Formula  Symmetry  Functional  Computed maximum gap around the Fermi energy [eV]  Computed E_LUMO − E_HOMO [eV]
KCrC4H4O10  C2/m, #12  GW (G₀W₀@r2SCAN)  6.003  6.003